Simulation summary

With PBEsol + Boltzmann transport with a constant mean free path, we obtain for monoclinic Ba3Cd2Sb4 [C2/m] (r2SCAN-relaxed structure, b < c < a) (remark: the same calculation in r2SCAN missed its lab check; without dispersion, so weakly bound layers or chains may lie too far apart; so anisotropic that a polycrystal's value can lie far from the mean) an ordinary ⟨R_H⟩ (295 K, B → 0, orientation average) of 63.9 ×10⁻¹⁰ m³/C.